r2SCAN meta-GGA gives migration of the Mg(Nb)–V(Nb) pair in body-centered cubic Nb (path: the lowest for long-range travel) an activation energy for migration of 0.56 eV. binary-encounter-Bethe (BEB) theory on G0W0 levels//ωB97X-D3(BJ) predicts that gaseous c-C4F7 (name: heptafluorocyclobutyl radical) (remark: not checked against measurements) has a Maxwellian electron-impact ionization rate coefficient at Te = 2 eV of 5.2e-17 m³/s, a Maxwellian electron-impact ionization rate coefficient at Te = 3 eV of 6.7e-16 m³/s, a Maxwellian electron-impact ionization rate coefficient at Te = 5 eV of 6.9e-15 m³/s and a Maxwellian electron-impact ionization rate coefficient at Te = 10 eV of 5.5e-14 m³/s. r²SCAN+rVV10 on r²SCAN geometries gives an excess Ir atom in borophosphosilicate glass with B/Si = 3/14 and P/Si = 2/14 (EF at midgap) (remark: not checked against measurements; the glass is a bond-switching model) a lowest-energy charge state of 0.00 e. r²SCAN+rVV10 gives wurtzite GaN co-doped with Ca (8.33% of cation sites) and Si (8.33% of cation sites) ((0001) thin film under 0% biaxial strain, one quasirandom Ga40Ca4Si4N48 supercell, monodomain state) (remark: not checked against measurements) an elastic constant C11 of 320 GPa, an elastic constant C12 of 128 GPa, an elastic constant C13 of 105 GPa, an elastic constant C33 of 343 GPa and an elastic constant C44 of 83 GPa. rev-vdW-DF2 gives the band of the Si-N stretch of NH2 bonded to Hf and Si (one mode per cell) at the reacting site after the step N-H* + Hf(NEtMe)4 → N-Hf(NEtMe)3* + HNEtMe on α-cristobalite SiO2(101) with 4.9 NH2 per nm² (1.6 nm² cell) (remark: one of several forms of this termination; the product may have lower forms) a bond length averaged over the stretching bonds of 1.768 Å. rev-vdW-DF2 gives the band of the bend of NH bonded to three Al (the highest in wavenumber of 3 such; one mode per cell) at the reacting site after the step N-H* + N-Hf(NH2)3* → (N)2Hf(NH2)2* + NH3 (earlier: HfCl4 binds at N-H and loses Cl as HCl, then NH3 replaces the grafted group's Cl with NH2, releasing HCl (three times)) on AlN(10-10), with one NH2 on each top Al and one H on each top N (0.9 nm² cell) (remark: the product may have lower forms) a harm. freq. of 1058 1/cm. ωB97M-V//ωB97X-D3(BJ) gives the gas-phase dissociative electron attachment e⁻ + YCl2(OtBu) → YCl(OtBu) + Cl⁻ (remark: not checked against measurements) a minimum energy thermochemically required for the reaction at 0 K of 1.78 eV. r²SCAN+rVV10//rev-vdW-DF2 gives the reaction Cu(CF3C(O)CC(CF3)O)(cod)* → Cu(cod)* + CF3C(O)CC(CF3)O* on Cu(111) (cod: 1,5-cyclooctadiene) (remark: the same calculation in rev-vdW-DF2 missed its lab check; no saddle, as the path falls straight to the products; the top lies below the separated reactants or products) a ΔE_max of the proposed path vs. adsorbed reactant of -0.13 eV.